Computed values

Task: estimate the r2SCAN+rVV10 result for Na2CeNp2S6 (space group C2/m).
Answer: magnetisation 0.33 T